r2SCAN+U predicts that ZnInVF6(10-1) surface in C2 (top layer F, then ZnInVF4) has a surface energy of 0.33 J/m2.
r²SCAN gives the (110) surface of CaPtSi in P213 (ending in half a plane of Ca over CaPtSi) a surface energy of 1.21 J/m2.
r²SCAN gives CaBPO5(01-12) surface in P3121 (top layer BO2, then O) a surface energy of 0.94 J/m2.
r²SCAN predicts that a (010) slab of mullite-type Al5O6(BO3) (top layer Al, then half a plane of O, B, half a plane of O and 2 Al) has a surface energy of 1.25 J/m2.
r²SCAN gives UReC2(100) surface in Pnma (top layer URe, then C) a surface energy of 2.94 J/m2.
r²SCAN predicts that double perovskite Sr2CaTeO6(010) surface (top layer O, then O and SrO) has a surface energy of 1.44 J/m2.
r²SCAN gives Na3BS3(10-1) surface in C2/c (top layer Na, then S) a surface energy of 0.27 J/m2.
r2SCAN+rVV10 predicts that C4H7InO5(110) surface in Cmcm (top layer H, then 2 H, C, CH, HO2 and C) has a surface energy of 0.13 J/m2.
r2SCAN+rVV10 gives Sr4Te3S(010) surface in P2/c (top layer 2 Te, then 2 Sr) a surface energy of 0.74 J/m2.
r²SCAN gives NbCoRuZn(100) surface in F-43m (top layer half a plane of NbZn, then CoRu) a surface energy of 2.89 J/m2.
r²SCAN gives CuWO4(221) surface in P-1 (top layer 2 O, then CuO) a surface energy of 0.44 J/m2.
r²SCAN predicts that LaRhSi2(001) surface in Cmcm (top layer LaRhSi2, then LaRhSi2) has a surface energy of 1.30 J/m2.
r2SCAN+U gives Li2Mn(SO4)2(010) surface in P21/c (top layer O (out of LiO2), then SO, LiO (out of LiO2) and O) a surface energy of 0.78 J/m2.
r²SCAN gives the (100) surface of BaCaCuO3 in C2/m (ending in BaCaO2 over Cu2O2) a surface energy of 0.61 J/m2.
r²SCAN predicts that half-Heusler TaRuSb(100) surface (top layer half a plane of Ru, then TaSb) has a surface energy of 2.29 J/m2.
r²SCAN predicts that the (101) surface of Ca5Zn3 in I4/mcm (ending in half a plane of Ca over Ca and Zn) has a surface energy of 0.69 J/m2.